compound & symmetry & method & average volume per atom [Å³ per atom] \\
\hline
hexagonal Hf4SiB7 & P-6m2, no. 187 & DFT (r2SCAN) & 10.6 \\
orthorhombic Cs3PO4 & Pnma, no. 62 & DFT (r2SCAN) & 22.1 \\
monoclinic ordered PtSnTe0.5S0.5 & P21, no. 4 & r2SCAN+rVV10 & 21.3 \\
Na2CaTi3W3FeCo5As9 & P31m & DFT (r2SCAN) & 17.2 \\